Simulation summary

Calculations on an O atom (bonded to 1 In and 2 Ga; 3.98 Å from the defect) at an O vacancy holding one H (charge -1; as H on metal; the missing O was bonded to 1 In and 2 Ga; nearest metals Ga at 1.3 Å, Ga at 2.0 Å, In at 2.2 Å, Ga at 3.5 Å and Ga at 3.6 Å) in indium gallium oxide (amorphous, 1 In per 5 Ga) with r²SCAN (remark: not checked against measurements; a learned potential made the glass; metals trap two of the electrons, and in HSE06 such forms are almost never as stable as charge +1; without the cell's charged background, about 0.2 eV higher per unit of positive charge; with the core hole its sign may differ) yield an initial-state O 1s core-level shift (CLS) from the mean O binding energy in the defect-free film of 0.22 eV and an initial-state ΔBE(O 1s) vs. the same atom without the defect of -0.07 eV. With r²SCAN, we obtain for an O vacancy holding one H (charge -1; with two electrons trapped on metals) in amorphous indium gallium zinc oxide with an atomic ratio of In:Ga:Zn = 1:1:4 (remark: not checked against measurements; a learned potential made the glass; without the cell's charged background, about 0.2 eV higher per unit of positive charge; with the core hole its sign may differ; most sites may ionize in a larger cell; some sites include a lasting rearrangement of the glass; most sites are probably less stable than at charge +1) a ΔBE(O 1s) (initial state, with defect minus without for the same atoms, mean over O at r ≤ 4 Å from the defect, 22-site average) of -0.08 eV, an initial-state ΔEB(O 1s) (mean for the defect's O neighbors within 4 Å, referenced to the same atoms in the defect-free cell, lowest of 22 sites) of -0.18 eV and an initial-state chemical shift of the O 1s binding energy (average for neighbouring O atoms up to 4 Å from the defect, relative to their own defect-free values, upper end of the range over 22 sites) of 0.13 eV. With r²SCAN, we obtain for an O atom (neighbours Ga at 1.93 Å (which has 5 O), Ga at 1.99 Å (5 O), In at 2.26 Å (6 O), In at 2.27 Å (6 O); 1.67 Å from the defect) at an O vacancy (charge +2; the missing O was bonded to 3 Ga; nearest metals Ga at 1.6 Å, Ga at 2.1 Å, Ga at 2.7 Å, Ga at 2.7 Å and In at 3.2 Å) in amorphous InGaZnO₄ quenched at 3 K/ps (remark: not checked against measurements; a learned potential made the glass; includes a lasting rearrangement of the glass; without the cell's charged background, about 0.2 eV higher per unit of positive charge; with the core hole its sign may differ) an initial-state O 1s core-level shift (CLS) from the mean O binding energy in the defect-free film of 0.12 eV and an initial-state ΔBE(O 1s) vs. the same atom without the defect of 0.59 eV. Calculations on an O atom (bonded to 1 In and 2 Ga; 3.94 Å from the defect) at interstitial H (charge +1; as a hydroxyl; nearest metals Zn at 2.2 Å, In at 2.4 Å, In at 2.6 Å, Ga at 2.6 Å and In at 2.9 Å) in amorphous indium gallium zinc oxide with an atomic ratio of In:Ga:Zn = 3:1:1 with r²SCAN (remark: not checked against measurements; a learned potential made the glass; without the cell's charged background, about 0.2 eV higher per unit of positive charge; with the core hole its sign may differ) yield an initial-state O 1s core-level shift (CLS) from the mean O binding energy in the defect-free film of -0.26 eV and an initial-state ΔBE(O 1s) vs. the same atom without the defect of 0.04 eV. Calculations on an O atom (bonded to 2 Ga and 1 Zn; 3.15 Å from the defect) at an O vacancy holding one H (charge -1; as H on metal; the missing O was bonded to 3 Ga; nearest metals Ga at 1.2 Å, Ga at 1.8 Å, Ga at 2.8 Å, Ga at 2.9 Å and Zn at 3.5 Å) in amorphous Ga-Zn oxide (Ga:Zn = 2:1) with r²SCAN (remark: not checked against measurements; a learned potential made the glass; metals trap two of the electrons; without the cell's charged background, about 0.2 eV higher per unit of positive charge; with the core hole its sign may differ) yield an initial-state O 1s core-level shift (CLS) from the mean O binding energy in the defect-free film of 0.14 eV and an initial-state ΔBE(O 1s) vs. the same atom without the defect of 0.35 eV. Calculations on an O atom (bonded to 1 In and 3 Zn; 3.58 Å from the defect) at an O vacancy holding two H (charge 0; as two H on metals; the missing O was bonded to 3 In and 1 Zn; nearest metals In at 1.7 Å, Zn at 2.3 Å, In at 2.4 Å, In at 2.7 Å and In at 3.6 Å) in indium zinc oxide (amorphous, 1 In per 3 Zn) with r²SCAN (remark: not checked against measurements; a learned potential made the glass; with the core hole its sign may differ) yield an initial-state O 1s core-level shift (CLS) from the mean O binding energy in the defect-free film of -0.24 eV and an initial-state ΔBE(O 1s) vs. the same atom without the defect of -0.05 eV. With r²SCAN, we obtain for an O atom (bonded to 1 In and 2 Ga; 3.05 Å from the defect) at an O vacancy holding one H (charge +1; as H on metal; the missing O was bonded to 2 In and 1 Ga; nearest metals Ga at 1.9 Å, In at 2.7 Å, Ga at 3.0 Å, Ga at 3.2 Å and In at 3.2 Å) in indium gallium oxide (amorphous, 1 In per 2 Ga) (remark: not checked against measurements; a learned potential made the glass; without the cell's charged background, about 0.2 eV higher per unit of positive charge; with the core hole its sign may differ) an initial-state O 1s core-level shift (CLS) from the mean O binding energy in the defect-free film of -0.16 eV and an initial-state ΔBE(O 1s) vs. the same atom without the defect of 0.06 eV. Calculations on an O atom (bonded to 1 In and 3 Ga; 3.78 Å from the defect) at interstitial H (charge -1; as H on metal; nearest metals In at 1.8 Å, In at 1.8 Å, Ga at 3.0 Å, Ga at 3.1 Å and In at 3.3 Å) in indium gallium oxide (amorphous, 2 In per 1 Ga) with r²SCAN (remark: not checked against measurements; a learned potential made the glass; usually not the lowest form at this charge; without the cell's charged background, about 0.2 eV higher per unit of positive charge; with the core hole its sign may differ) yield an initial-state O 1s core-level shift (CLS) from the mean O binding energy in the defect-free film of 1.26 eV and an initial-state ΔBE(O 1s) vs. the same atom without the defect of 0.07 eV. Calculations on an O atom (bonded to 1 In, 1 Ga and 2 Zn; 3.74 Å from the defect) at interstitial H (charge +1; as a hydroxyl; nearest metals Ga at 2.3 Å, Ga at 2.6 Å, In at 2.7 Å, Zn at 3.0 Å and Ga at 3.2 Å) in amorphous In-Ga-Zn oxide (In:Ga:Zn = 1:4:1) with r²SCAN (remark: not checked against measurements; a learned potential made the glass; without the cell's charged background, about 0.2 eV higher per unit of positive charge; with the core hole its sign may differ) yield an initial-state O 1s core-level shift (CLS) from the mean O binding energy in the defect-free film of 0.13 eV and an initial-state ΔBE(O 1s) vs. the same atom without the defect of 0.01 eV. Calculations on an O atom (bonded to 3 Ga; 2.77 Å from the defect) at an O vacancy holding one H (charge +1; as H on metal; the missing O was bonded to 3 Ga; nearest metals Ga at 1.9 Å, Ga at 2.0 Å, Ga at 2.3 Å, Ga at 3.4 Å and Ga at 3.4 Å) in gallium zinc oxide (amorphous, 5 Ga per 1 Zn) with r²SCAN (remark: not checked against measurements; a learned potential made the glass; without the cell's charged background, about 0.2 eV higher per unit of positive charge; with the core hole its sign may differ) yield an initial-state O 1s core-level shift (CLS) from the mean O binding energy in the defect-free film of -0.54 eV and an initial-state ΔBE(O 1s) vs. the same atom without the defect of 0.03 eV. With r²SCAN, we obtain for an O atom (bonded to 4 In; 3.87 Å from the defect) at interstitial H (charge -1; as a hydroxyl; nearest metals In at 2.5 Å, In at 2.7 Å, In at 2.8 Å, In at 2.9 Å and In at 2.9 Å) in In₂O₃ in the amorphous phase (remark: not checked against measurements; a learned potential made the glass; it may ionize in a larger cell; metals trap two of the electrons, and in HSE06 such forms are almost never as stable as charge +1; includes a lasting rearrangement of the glass; without the cell's charged background, about 0.2 eV higher per unit of positive charge; with the core hole its sign may differ) an initial-state O 1s core-level shift (CLS) from the mean O binding energy in the defect-free film of 0.03 eV and an initial-state ΔBE(O 1s) vs. the same atom without the defect of 0.03 eV. Calculations on an O atom (bonded to 3 Ga; 3.67 Å from the defect) at an O vacancy holding one H (charge -1; as H on metal; the missing O was bonded to 3 Ga; nearest metals Ga at 1.5 Å, Ga at 1.8 Å, Ga at 2.2 Å, Ga at 3.3 Å and Ga at 3.4 Å) in Ga₂O₃ in the amorphous phase with r²SCAN (remark: not checked against measurements; a learned potential made the glass; metals trap two of the electrons; without the cell's charged background, about 0.2 eV higher per unit of positive charge; with the core hole its sign may differ) yield an initial-state O 1s core-level shift (CLS) from the mean O binding energy in the defect-free film of -0.61 eV and an initial-state ΔBE(O 1s) vs. the same atom without the defect of 0.12 eV.